{"formula": "ordered GeSe0.25S0.75", "sg": "P-1", "case": "substitutional phosphorus on the selenium site (P_{Se}), alloy with an ordered atomic arrangement", "xc": "r2SCAN+rVV10", "Bader charge of the P atom (defect charge 0) [e]": -0.70, "Bader charge of the P atom (defect charge -1) [e]": -0.81}
{"formula": "pristine β-Ga2O3(010)", "case": "Cl atom (in ClMoO2; bonded to Mo, and to Ga of the surface) of reacted MoO2Cl2 (split into ClMoO2 (on Ga and O) and Cl (on Ga)), adsorption density 0.73 nm⁻²", "xc": "r2SCAN+rVV10", "remark": "the surface is metastable, as it has a lower form; other products may be lower", "bond length Cl-Mo [Å]": 2.70, "bond length Cl-Ga (to the surface) [Å]": 2.17, "height above the adsorbate-free surface's top heavy atom [Å]": 1.7}
{"formula": "the gas-phase dissociative electron attachment e⁻ + GaMe3(thf) → GaMe2(thf) + CH3⁻", "case": "thf: tetrahydrofuran", "xc": "B2GP-PLYP-D3(BJ)//ωB97X-D3(BJ)", "remark": "not checked against measurements", "thermochemical threshold energy at 0 K [eV]": 3.40}
{"formula": "Al7BN8", "sg": "Cm", "case": "substitutional strontium on the boron site (Sr_{B}), alloy with an ordered atomic arrangement", "xc": "r2SCAN with HSE06 band edges + a polaron self-interaction correction", "remark": "the host's gap may be too narrow; this method missed its lab check", "transition level above valence band (0/-1) [eV]": 1.08, "transition level below conduction band (0/-1) [eV]": 4.00}
{"formula": "amorphous In-Ga-Zn oxide (In:Ga:Zn = 3:1:2)", "case": "In atom (with a share of the trapped electrons; neighbours O at 2.11, 2.20, 2.21 and 2.27 Å; nearest metal In at 3.02 Å; 3.26 Å from the defect) at interstitial H (charge -1; as a hydroxyl; nearest metals Zn at 2.4 Å, Zn at 2.5 Å, Ga at 2.9 Å, Ga at 3.2 Å and In at 3.3 Å)", "xc": "r²SCAN", "remark": "not checked against measurements; a learned potential made the glass; it may ionize in a larger cell; metals trap two of the electrons, and in HSE06 such forms are almost never as stable as charge +1; includes a lasting rearrangement of the glass; without the cell's charged background, about 0.2 eV higher per unit of positive charge; with the core hole its sign may differ", "initial-state In 1s binding-energy shift (relative to its element's mean in the defect-free film) [eV]": 0.19, "initial-state In 1s binding-energy shift (relative to the same atom without the defect) [eV]": 0.12}
{"formula": "the aqueous cleavage of the Si-O bond of Si(OH)F2-OSi(OH)3 (a cluster model of SiO2) by H2F3⁻", "case": "3 further explicit waters, etchant at 1 mol/L, associative path", "xc": "r2SCAN-D4/SMD//B3LYP-D4", "remark": "this method missed its lab check", "Gibbs energy of the third intermediate relative to the separated reactants (adduct, 25 °C) [kJ/mol]": -38.9, "Gibbs energy of the fourth transition state relative to the separated reactants (H transfer, 25 °C) [kJ/mol]": -34.9, "Gibbs energy of the fourth intermediate relative to the separated reactants (adduct, 25 °C) [kJ/mol]": -33.5, "Gibbs energy of the fifth transition state relative to the separated reactants (Si-O breaks and H transfer, 25 °C) [kJ/mol]": -23.6, "Gibbs energy of the product complex relative to the separated reactants (25 °C) [kJ/mol]": -31.2}
{"formula": "GaN with SiO2 films on its polar faces", "case": "N atom (bonded to 4 Ga at 1.93 to 1.97 Å; 3.9 Å from the defect's centre; 1.4 Å into the GaN from the interface at the Ga face (0001) of GaN) at an O vacancy with added 2 F (charge 0; 0.9 Å into the amorphous SiO2 from the interface at the Ga face (0001) of GaN) in a stack", "xc": "r2SCAN ΔSCF on HSE06 geometries", "remark": "atoms' shifts narrowly missed their lab check; one small model of the interface", "core-level N 1s binding-energy shift (relative to the same atom without the defect) [eV]": -0.29}
{"formula": "monoclinic HfO2", "sg": "P2_1/c", "case": "substitutional fluorine on the oxygen site paired with substitutional lanthanum on the hafnium site (F_{O}–La_{Hf}), net charge 0, at the O lattice position having 3 Hf atoms 2.04 to 2.14 Å away", "xc": "r²SCAN", "Bader charge of O (mean over 2 atoms 3.7 Å from the defect's centre) [e]": -1.33, "Bader charge of O (one atom 3.8 Å from the defect's centre) [e]": -1.35, "Bader charge of O (one atom 4.6 Å from the defect's centre) [e]": -1.34, "Bader charge of O (one atom 4.8 Å from the defect's centre) [e]": -1.34, "Bader charge of O (one atom 5.3 Å from the defect's centre) [e]": -1.29}
{"formula": "amorphous In-Ga-Zn-O (In:Ga:Zn = 3:1:1)", "case": "In atom (bonded to 6 O at 2.09 to 2.37 Å) (the higher in coupling of 2 such), defect-free quenched configuration #6", "xc": "LAK on r2SCAN geometries", "remark": "such values missed their lab check, which had only other elements; a learned potential made the glass", "quadrupole coupling C_Q of ¹¹⁵In [MHz]": 218}
{"formula": "amorphous In-Ga-O with In:Ga = 2:1", "case": "O atom (bonded to 2 In and 1 Ga; 3.76 Å from the defect) at interstitial H (charge -1; as H on metal; nearest metals Ga at 1.6 Å, In at 2.3 Å, In at 2.9 Å, In at 3.5 Å and In at 3.6 Å)", "xc": "LAK on r2SCAN geometries", "remark": "such values missed their lab check; a learned potential made the glass; usually not the lowest form at this charge; includes a lasting rearrangement of the glass", "quadrupole coupling C_Q of ¹⁷O [MHz]": 5.15}
{"formula": "(2×2)-O/Ru(0001) (0.25 ML, hcp hollow)", "case": "surface Ru atom (bonded to O and 9 Ru, and to Ti of the adsorbate; 1.2 Å below the adsorbate-free surface's top heavy atom) beside intact adsorbed TiBr4, adsorption density 0.99 nm⁻²", "xc": "r2SCAN ΔSCF on r2SCAN+rVV10 geometries", "remark": "its lab check passed, but had no case like this; partly dissociated, with a bond stretched by over 18%; at best metastable, as a reacted form is lower; a bond of the surface opens", "core-level Ru 3d5/2 binding energy (from the Fermi level, calibrated to one measured line) [eV]": 279.81, "core-level Ru 3d5/2 binding-energy shift (relative to the substrate's own line) [eV]": -0.18, "initial-state part of the Ru 3d5/2 shift (relative to the substrate's own line) [eV]": -0.17, "final-state (screening) part of the Ru 3d5/2 shift (relative to the substrate's own line) [eV]": -0.01}
{"formula": "a shorted capacitor of polar (Pca21) Hf0.5Zr0.5O2 (001) between Pd(110) electrodes", "case": "8 cation planes thick, ordered alloy, fcc Pd strained to fit the film, abrupt single-domain model, polarization counted from cubic fluorite, polarized from bottom to top, with one O moved from the film's outermost layer into the electrode at the top interface, one per 79 Å², neutral cell, planes counted from the interface that the polarization points away from", "xc": "r2SCAN+rVV10", "remark": "not checked against measurements; an electrode reconstructed; the defect may be spread over several sites", "mean cation Bader charge in cation plane 7 [e]": 2.66, "mean cation Bader charge in cation plane 8 [e]": 2.44}